First-principles data

With DFT-r2SCAN, we obtain for Li4PdZrO6 (lithium palladium zirconium oxide) [C2] an average QTAIM charge of Li of 0.90 e, an average QTAIM charge of Pd of 1.38 e, an average QTAIM charge of Zr of 2.61 e and an average QTAIM charge of O of -1.27 e. With r²SCAN+rVV10, we obtain for La3Ge2S8I [C2/c] an average QTAIM charge of La of 1.97 e, an average QTAIM charge of Ge of 1.43 e, an average QTAIM charge of S of -1.02 e and an average QTAIM charge of I of -0.60 e.